HSE predicts that monoclinic F6FeY [C2/m] (remark: doubtful: it includes the strain energy of another functional's geometry) has a heat of formation of -3.4 eV atom⁻¹. r2SCAN+D3(BJ) gives monoclinic Hf2Se7Te3Zr3 [Cm] a heat of formation of -1.4 eV atom⁻¹. PET-OMat-S+D3(BJ) (machine-learned potential) gives Ba2CaAl2P4 [C2/m] a heat of formation of -1.0 eV atom⁻¹. MACE-MPA-0 (machine-learned potential) gives cubic HfMn4Ru4Ti4Zr3 [P-43m] a heat of formation of -0.4 eV atom⁻¹. PET-OMAD-S+D3(BJ) (machine-learned potential) gives AgPbI3 [Cmc21] a heat of formation of -0.7 eV atom⁻¹. GGA-PBEsol gives monoclinic Ag4O12P2TaV [Cm] a heat of formation of -1.8 eV atom⁻¹. r²SCAN gives CoPtSe4 [P1] (remark: doubtful: it includes the strain energy of another functional's geometry) a heat of formation of -0.4 eV atom⁻¹. MACE-MPA-0 (machine-learned potential) gives monoclinic AgCaS3Y [P21/m] a heat of formation of -1.6 eV atom⁻¹. MACE-MPA-0+D3(BJ) (machine-learned potential) gives orthorhombic O3SiSn [Cmcm] a heat of formation of -2.1 eV atom⁻¹. HSE gives monoclinic Al5As3Ga3P5 [Cm] a heat of formation of -0.6 eV atom⁻¹. r2SCAN+rVV10 gives rhombohedral CuRh2Sc4Zn [R-3m] (remark: doubtful: it includes the strain energy of another functional's geometry) a heat of formation of -0.7 eV atom⁻¹. SCAN+rVV10 predicts that monoclinic ordered Zr0.5Ti0.5Pt5 [C2/m] (remark: doubtful: it includes the strain energy of another functional's geometry) has a heat of formation of -0.8 eV atom⁻¹. HSE gives tetragonal Ga2HfY2 [P4/mbm] (remark: doubtful: it includes the strain energy of another functional's geometry) a heat of formation of -0.5 eV atom⁻¹. GGA-PBEsol gives orthorhombic Al2GeMn [Cmcm] a heat of formation of -0.2 eV atom⁻¹. SevenNet-0 (machine-learned potential) gives monoclinic PbSnTa4Ti2 [C2] a heat of formation of 0.0 eV atom⁻¹. r2SCAN+SOC predicts that ScAuCuGa [F-43m] (remark: doubtful: it includes the strain energy of another functional's geometry) has a heat of formation of -0.5 eV atom⁻¹.